Calculated properties

HSE gives monoclinic UMn2Na3Te6 in C2/m a theoretical bandgap of 0.40 eV.
r²SCAN predicts that tetragonal BiPd6Sc in P4/mmm has a CIELAB lightness L* of 81, an a* value of -1, a b* of -2 and a C*ab of 2.
r2SCAN+rVV10 predicts that tetragonal FeRb4Se4 in P42/nmc has a main component Vzz of the EFG tensor at Rb of 2.99 ×10²¹ V/m², a η of the EFG at Rb of 0.25, a Rb quadrupolar coupling magnitude of 9.64 MHz, a highest pure quadrupole resonance frequency of rubidium of 4.87 MHz, a main component Vzz of the EFG tensor at Fe of 1.38 ×10²¹ V/m² and a η of the EFG at Fe of 0.00.
r2SCAN+rVV10 gives tetragonal AgCuBaSb2 in P4/nmm an interband imaginary permittivity ε″ at 0.5 eV of 41, an interband imaginary permittivity ε″ at 0.75 eV of 20, an interband imaginary permittivity ε″ at 1 eV of 13, an interband imaginary permittivity ε″ at 1.25 eV of 6.3, an interband imaginary permittivity ε″ at 1.5 eV of 5.6 and an interband imaginary permittivity ε″ at 2 eV of 9.7.
r²SCAN gives cubic AlIrFeZr in F-43m an energy offset between the first and second valence bands of 0.00 eV.
r²SCAN predicts that Hf5CoZn4 in P4/mmm has a Hf 5d PDOS at EF (states/eV/Hf atom) of 0.96, a Co 3d PDOS at EF (states/eV/Co atom) of 0.42 and a Zn 3d PDOS at EF (states/eV/Zn atom) of 0.013.
r²SCAN predicts that Y3Mg3PdCuAl in P-6 has a first-neighbor distance r(Mg–Cu) of 2.70 Å, a first-neighbor distance r(Mg–Al) of 2.94 Å and a first-neighbor distance r(Y–Pd) of 2.96 Å.
r²SCAN predicts that triclinic NiTa2Ge in P-1 has a number of electrons in occupied 4p states per Ge atom of 3.1 and a mean energy of the filled germanium 4p states measured from the Fermi level of -4.02 eV.
HSE predicts that monoclinic YO2H2F in P21/m has a theoretical direct band gap of 6.50 eV and a theoretical band gap including spin-orbit coupling of 6.50 eV.
r²SCAN predicts that monoclinic AlTiPt2 in C2/m has a Pt 5d PDOS at EF (states/eV/Pt atom) of 0.21, a Ti 3d PDOS at EF (states/eV/Ti atom) of 0.57 and an Al 3p PDOS at EF (states/eV/Al atom) of 0.16.
r²SCAN predicts that cubic Cu3SrLi4F12 in Im-3 has a first-neighbor distance r(Cu–F) of 1.90 Å, a first-neighbor distance r(Li–F) of 1.99 Å and a first-neighbor distance r(Sr–F) of 2.64 Å.
r2SCAN+rVV10 gives tetragonal TlRbCl2 in P4/mmm a first-neighbor distance r(Rb–Cl) of 3.32 Å and a first-neighbor distance r(Tl–Cl) of 3.32 Å.
r2SCAN+rVV10 shifted to the HSE06 gap gives rhombohedral PuLaBr6 in R-3 a photon energy hν at the 1 per micron onset of direct absorption of 5.06 eV, a theoretical E_onset − Eg of 1.74 eV, a photon energy hν at the 10 per micron onset of direct absorption of 5.29 eV, a direct absorption coefficient at 589 nm of 0.00 per μm and a η_max of an ideal 0.5 μm thick solar cell (direct transitions only) of 0.3 %.
r²SCAN gives orthorhombic CoThC2 in Amm2 an E_form of -0.33 eV/atom.
r2SCAN+rVV10 gives CsBeMnSe3 in Cmcm a ρ × λ (worst axis) of 384 ×10⁻¹⁶ Ω m² and a charge-current spin polarization Pj of 100 %.
r²SCAN gives tetragonal MgCa4Ba in P4/mmm an E_form of 0.00 eV/atom.